Calculated properties

CsErP2O7 [P21/c]; r2SCAN; occupation n_2p per O atom: 5.0; centroid of the occupied O 2p PDOS (E_VBM = 0): -2.55 eV
Rb3K2ReO6 [C2/m]; r2SCAN; occupation n_4p per Rb atom: 5.9; centroid of the occupied Rb 4p PDOS (E_VBM = 0): -10.20 eV; occupation n_3p per K atom: 6.0; centroid of the occupied K 3p PDOS (E_VBM = 0): -12.09 eV; occupation n_5d per Re atom: 3.8; centroid of the occupied Re 5d PDOS (E_VBM = 0): -4.17 eV
CsRb4CuO2Se [P4/mmm]; r2SCAN+rVV10; occupation n_2p per O atom: 5.3; centroid of the occupied O 2p PDOS (E_VBM = 0): -2.25 eV; occupation n_4p per Se atom: 5.3; centroid of the occupied Se 4p PDOS (E_VBM = 0): -1.50 eV
Bi2MnPtO8 [Cmmm]; r2SCAN; occupation n_5d per Pt atom: 7.6; barycentre of the filled part of the Pt 5d band referenced to the Fermi energy: -4.11 eV; occupation n_2p per O atom: 4.9; barycentre of the filled part of the O 2p band referenced to the Fermi energy: -3.98 eV
(NH4)2C4O4 [P21/c]; r2SCAN+rVV10; occupation n_2p per N atom: 4.2; centroid of the occupied N 2p PDOS (E_VBM = 0): -8.17 eV
VS3O9 [Cc]; r2SCAN+U; occupation n_3d per V atom: 3.2; centroid of the occupied V 3d PDOS (E_VBM = 0): -1.10 eV; occupation n_3p per S atom: 1.5; centroid of the occupied S 3p PDOS (E_VBM = 0): -7.22 eV; occupation n_2p per O atom: 4.6; centroid of the occupied O 2p PDOS (E_VBM = 0): -4.99 eV
Sc2Pt3Sn [P-3m1]; r2SCAN; occupation n_5p per Sn atom: 2.9; barycentre of the filled part of the Sn 5p band referenced to the Fermi energy: -4.16 eV
Sr2Ag4InGe3 [P-4m2]; r2SCAN; occupation n_4d per Ag atom: 9.8; barycentre of the filled part of the Ag 4d band referenced to the Fermi energy: -5.13 eV; occupation n_5s per In atom: 1.4; barycentre of the filled part of the In 5s band referenced to the Fermi energy: -5.43 eV; occupation n_5p per In atom: 2.3; barycentre of the filled part of the In 5p band referenced to the Fermi energy: -2.84 eV
Ag2HgSnSe3S [Cm]; r2SCAN+rVV10; occupation n_4d per Ag atom: 9.8; centroid of the occupied Ag 4d PDOS (E_VBM = 0): -3.38 eV; occupation n_5d per Hg atom: 10; centroid of the occupied Hg 5d PDOS (E_VBM = 0): -6.85 eV; occupation n_5s per Sn atom: 1.3; centroid of the occupied Sn 5s PDOS (E_VBM = 0): -8.54 eV
Y2CuGe3 [Pmm2]; r2SCAN; occupation n_4p per Ge atom: 3.0; barycentre of the filled part of the Ge 4p band referenced to the Fermi energy: -3.63 eV
MgGa2O4 [Cm]; r2SCAN; occupation n_4s per Ga atom: 0.5; centroid of the occupied Ga 4s PDOS (E_VBM = 0): -5.35 eV; occupation n_4p per Ga atom: 0.8; centroid of the occupied Ga 4p PDOS (E_VBM = 0): -3.25 eV; occupation n_2p per O atom: 5.1; centroid of the occupied O 2p PDOS (E_VBM = 0): -2.06 eV
YFe2Ga [Pmma]; r2SCAN; occupation n_4p per Ga atom: 2.5; barycentre of the filled part of the Ga 4p band referenced to the Fermi energy: -2.56 eV
TiMn3Rh4 [P4/mmm]; r2SCAN; occupation n_3d per Ti atom: 2.7; barycentre of the filled part of the Ti 3d band referenced to the Fermi energy: -2.82 eV; occupation n_3d per Mn atom: 5.5; barycentre of the filled part of the Mn 3d band referenced to the Fermi energy: -2.61 eV; occupation n_4d per Rh atom: 8.4; barycentre of the filled part of the Rh 4d band referenced to the Fermi energy: -2.73 eV
BaZn2P2 [P-3m1]; r2SCAN; occupation n_5p per Ba atom: 6.0; centroid of the occupied Ba 5p PDOS (E_VBM = 0): -13.40 eV; occupation n_3d per Zn atom: 10; centroid of the occupied Zn 3d PDOS (E_VBM = 0): -7.08 eV; occupation n_3p per P atom: 4.8; centroid of the occupied P 3p PDOS (E_VBM = 0): -2.48 eV
SrPd2Si2 [Fddd]; r2SCAN; occupation n_4d per Pd atom: 9.3; barycentre of the filled part of the Pd 4d band referenced to the Fermi energy: -4.14 eV; occupation n_3p per Si atom: 3.0; barycentre of the filled part of the Si 3p band referenced to the Fermi energy: -3.20 eV
CrPd4Cu [P4/mmm]; r2SCAN; occupation n_3d per Cr atom: 4.8; barycentre of the filled part of the Cr 3d band referenced to the Fermi energy: -1.96 eV; occupation n_4d per Pd atom: 9.3; barycentre of the filled part of the Pd 4d band referenced to the Fermi energy: -2.74 eV; occupation n_3d per Cu atom: 9.8; barycentre of the filled part of the Cu 3d band referenced to the Fermi energy: -2.11 eV
Mg3CdTe4 [P-43m]; r2SCAN+rVV10; occupation n_4d per Cd atom: 10; centroid of the occupied Cd 4d PDOS (E_VBM = 0): -7.81 eV; occupation n_5s per Te atom: 1.9; centroid of the occupied Te 5s PDOS (E_VBM = 0): -10.16 eV; occupation n_5p per Te atom: 5.3; centroid of the occupied Te 5p PDOS (E_VBM = 0): -1.52 eV
Ca2Pt4InSi3 [P-4m2]; r2SCAN; occupation n_5d per Pt atom: 9.1; barycentre of the filled part of the Pt 5d band referenced to the Fermi energy: -4.04 eV; occupation n_5s per In atom: 1.2; barycentre of the filled part of the In 5s band referenced to the Fermi energy: -6.36 eV; occupation n_5p per In atom: 2.3; barycentre of the filled part of the In 5p band referenced to the Fermi energy: -3.93 eV
Tb5Pd2In4 [Pbam]; r2SCAN; occupation n_5p per In atom: 2.3; barycentre of the filled part of the In 5p band referenced to the Fermi energy: -2.10 eV
C18H18Br2O10 [P-1]; r2SCAN+rVV10; occupation n_2p per C atom: 2.5; centroid of the occupied C 2p PDOS (E_VBM = 0): -5.45 eV; occupation n_1s per H atom: 0.6; centroid of the occupied H 1s PDOS (E_VBM = 0): -6.24 eV; occupation n_2p per O atom: 4.6; centroid of the occupied O 2p PDOS (E_VBM = 0): -4.82 eV
La3Cu3As4 [I-43d]; r2SCAN; occupation n_5d per La atom: 2.2; occupation n_4f per La atom: 0.2; centroid of the occupied La 4f PDOS (E_VBM = 0): -1.82 eV; occupation n_3d per Cu atom: 9.7; centroid of the occupied Cu 3d PDOS (E_VBM = 0): -3.27 eV; occupation n_4s per As atom: 1.6
LaRh2GaSi [I4mm]; r2SCAN; occupation n_4s per Ga atom: 1.2; barycentre of the filled part of the Ga 4s band referenced to the Fermi energy: -6.83 eV; occupation n_4p per Ga atom: 2.1; barycentre of the filled part of the Ga 4p band referenced to the Fermi energy: -2.87 eV; occupation n_3p per Si atom: 2.7; barycentre of the filled part of the Si 3p band referenced to the Fermi energy: -3.56 eV
Ni4AuIn [F-43m]; r2SCAN; occupation n_5p per In atom: 2.5; barycentre of the filled part of the In 5p band referenced to the Fermi energy: -4.40 eV
Hf2TaVGe2 [Immm]; r2SCAN; occupation n_4s per Ge atom: 1.3; barycentre of the filled part of the Ge 4s band referenced to the Fermi energy: -9.48 eV; occupation n_4p per Ge atom: 3.1; barycentre of the filled part of the Ge 4p band referenced to the Fermi energy: -3.36 eV